CaAu2As2 (I4/mmm)
functional: r²SCAN+SOC
remark: doubtful: it includes the strain energy of another functional's geometry
energy of formation: -0.42 eV/atom